[r2SCAN] NiAl (Pm-3m, no. 221), freestanding [100]-oriented nanowire, 0.56 nm in diameter,, modeled as a periodic Al3Ni3 cell of 6 atoms: N_broken/N_bulk for bonds no longer than 2.97 Å in the ideal cut = 43 %, fraction of undercoordinated atoms in the ideal bulk-cut structure = 100 %
[PBEsol] CoAl (Pm-3m), free-standing 0.66 nm diameter [110] nanowire, 12 atoms per repeat, as Al6Co6: N_broken/N_bulk for bonds no longer than 2.93 Å in the ideal cut = 39 %, fraction of undercoordinated atoms in the ideal bulk-cut structure = 92 %
[r2SCAN] WC (P-6m2, no. 187), freestanding [0001]-oriented nanowire, 1.06 nm in diameter,, modeled as a periodic W12C12 cell of 24 atoms: N_broken/N_bulk for bonds no longer than 2.64 Å in the ideal cut = 17 %, fraction of undercoordinated atoms in the ideal bulk-cut structure = 50 %
[r2SCAN] IrSi (Pnma), free-standing 0.58 nm diameter [010] nanowire, 6 atoms per repeat, as Ir3Si3: N_broken/N_bulk for bonds no longer than 2.89 Å in the ideal cut = 42 %, fraction of undercoordinated atoms in the ideal bulk-cut structure = 100 %
[r2SCAN] Cu (Fm-3m, no. 225), freestanding [100]-oriented nanowire, 0.75 nm in diameter,, 14 atoms in one repeat length: N_broken/N_bulk for bonds no longer than 3.03 Å in the ideal cut = 33 %, fraction of undercoordinated atoms in the ideal bulk-cut structure = 86 %
[r2SCAN] NiSi2 (Fm-3m, no. 225), freestanding [110]-oriented nanowire, 0.63 nm in diameter,, modeled as a periodic Ni3Si6 cell of 9 atoms: N_broken/N_bulk for bonds no longer than 2.8 Å in the ideal cut = 36 %, fraction of undercoordinated atoms in the ideal bulk-cut structure = 100 %
[r2SCAN] TiAl (P4/mmm, no. 123), freestanding [110]-oriented nanowire, 0.47 nm in diameter,, indices of the four-atom cell, 3 atoms per repeat, as Al2Ti: N_broken/N_bulk for bonds no longer than 3.37 Å in the ideal cut = 56 %, fraction of undercoordinated atoms in the ideal bulk-cut structure = 100 %
[r2SCAN] IrAl (Pm-3m), free-standing 0.8 nm diameter [110] nanowire, 16 atoms per repeat, as Al8Ir8: N_broken/N_bulk for bonds no longer than 3.11 Å in the ideal cut = 34 %, fraction of undercoordinated atoms in the ideal bulk-cut structure = 88 %